Computed values

r2SCAN+rVV10 predicts that rhombohedral NiSe in R-3m has a light transmittance τ_v of a 10 nm layer of 43 %, a hyperbolic bandwidth of 0.61 eV and a mean ε2 over 800–2500 nm (interband only, no Drude term) of 26. DFT-r2SCAN predicts that hexagonal Mg2Zr3Rh3 in P63/mcm has a modulus of the zirconium nuclear quadrupole coupling e²Qq/h of 19.2 MHz, a highest ν_NQR(Zr) of 5.76 MHz, an electric field gradient (EFG) V_zz at rhodium nuclei of -5.68 ×10²¹ V/m² and a η of the EFG at Rh of 0.06. r2SCAN+rVV10 predicts that YIn3Te4 in R-3m has a G-modulus of 16.8 GPa, a modulus of elasticity in tension of 43.8 GPa, a lateral contraction ratio ν of 0.30, a volumetric mass density of 6.19 g/cc, a bulk modulus under hydrostatic loading of 37.2 GPa and a universal anisotropy index A^U of 0.93. r2SCAN+U shifted to the HSE06 gap gives LiCd2CrF8 in Cmmm a static index of refraction (electronic only) of 1.52, an electronic dielectric constant of 2.30, a refractive index at a wavelength of 589 nm of 1.53, a double refraction at long wavelengths of 0.031, an optical birefringence at 589 nm of 0.032 and a constringence of 67. r2SCAN+rVV10 gives La2I5 in P21/m an energy above the hull (EAH) of 0.0 meV per atom, a crystal binding energy relative to isolated atoms of 3.97 eV per atom, a volumetric mass density of 5.41 g/cc and a ΔH_f (incl. SOC) of -1.711 eV per atom. DFT-HSE06 predicts that monoclinic CsKAuF6 in Cm has a computed energy band gap of 2.62 eV. DFT-HSE06 gives monoclinic K3MnF6 in P21/c a computed min. direct gap of 3.61 eV. r2SCAN+U gives monoclinic Fe8SiO12 in P21/m a b-axis hole effective mass of 3.9 m0. DFT-r2SCAN gives monoclinic Pd2Au4Bi3 in C2/m a formation enthalpy of -0.01 eV per atom. DFT-HSE06 gives trigonal Rb3Li2ZnF9 in P-3m1 a computed energy band gap of 0.28 eV. DFT-r2SCAN predicts that tetragonal Rb2Al2SnSi in P4mm has an average Bader charge of Rb of 0.69 e, an average Bader charge of Al of 1.28 e, an average Bader charge of Sn of -1.73 e and an average Bader charge of Si of -2.21 e. DFT-r2SCAN gives triclinic BiCuO(AsO4) in P-1 an effective hole mass along a direction 17 degrees from the crystallographic b axis of 12 m0, a hole effective mass at 6° from [10−1] of 16 m0 and a hole effective mass at 20° from [111] of 25 m0. r2SCAN+rVV10 predicts that C12H22CdN4O14 in P-1 has a mean atoms-in-molecules (AIM) basin volume for N of 13.5 Å³, a mean atoms-in-molecules (AIM) basin volume for H of 3.0 Å³, a mean atoms-in-molecules (AIM) basin volume for Cd of 15.5 Å³, a mean atoms-in-molecules (AIM) basin volume for C of 7.0 Å³ and a mean atoms-in-molecules (AIM) basin volume for O of 17.4 Å³. DFT-HSE06 gives triclinic CoCm2(SO4)2(TeO3)2 in P-1 a largest absolute local magnetic moment on Cm (within atomic spheres) of 6.46 μ_B and a maximum absolute local magnetic moment on Co (atomic-sphere integration) of 2.63 μ_B. DFT-r2SCAN gives rhombohedral Ba2HfTaS6 in R-3m a Fermi-level DOS projected onto Ba 5d orbitals (per eV per Ba atom) of 0.019, a Fermi-level DOS projected onto Hf 5d orbitals (per eV per Hf atom) of 0.20, a Fermi-level DOS projected onto Ta 5d orbitals (per eV per Ta atom) of 0.40 and a Fermi-level DOS projected onto S 3p orbitals (per eV per S atom) of 0.038. DFT-r2SCAN gives trigonal Pa2NpO6 in P-3m1 a computed energy band gap of 0.00 eV. DFT-r2SCAN predicts that orthorhombic Mg6Pd2Sn in Immm has a Fermi-level DOS projected onto Pd 4d orbitals (per eV per Pd atom) of 0.12, a Fermi-level DOS projected onto Sn 5s orbitals (per eV per Sn atom) of 0.059 and a Fermi-level DOS projected onto Sn 5p orbitals (per eV per Sn atom) of 0.52. DFT-r2SCAN predicts that orthorhombic ScMn5Ga7 in Imm2 has a highest spin moment in any atom-centred sphere of 3.52 μ_B. r2SCAN+rVV10 gives monoclinic C10H12N2O10Zn2 in P21/c a volumetric mass density of 2.17 g/cc. DFT-r2SCAN predicts that Sr8Rh3IrO16 in I-4 has a magnetic moment at the Ir site of 0.72 μ_B. DFT-r2SCAN predicts that orthorhombic Sr2Co2GaC in Immm has a Fermi-level DOS projected onto Sr 4d orbitals (per eV per Sr atom) of 0.18, a Fermi-level DOS projected onto Co 3d orbitals (per eV per Co atom) of 0.52, a Fermi-level DOS projected onto Ga 4s orbitals (per eV per Ga atom) of 0.018, a Fermi-level DOS projected onto Ga 4p orbitals (per eV per Ga atom) of 0.41 and a Fermi-level DOS projected onto C 2p orbitals (per eV per C atom) of 0.24. r2SCAN+rVV10 shifted to the HSE06 gap gives triclinic C16H18Cl2N2OZn in P-1 a computed absorption edge offset above E_g of 0.06 eV, a direct absorption edge (α = 10 μm⁻¹) of 2.70 eV, an optical absorption coefficient for vertical transitions at a wavelength of 589 nm of 0.00 per μm and an ideal solar conversion efficiency of a 0.5 micron thick PV cell without phonon-assisted absorption of 7.7 %. DFT-HSE06 gives triclinic Y4Mn5ZrO15 in P1 a maximum absolute local magnetic moment on Mn (atomic-sphere integration) of 4.04 μ_B. DFT-r2SCAN gives ZrPd2Zn2 in C2/m a smallest zinc–zinc separation d_min of 2.49 Å, a d_NN(Pd–Zn) of 2.72 Å and a d_NN(Zr–Pd) of 2.79 Å.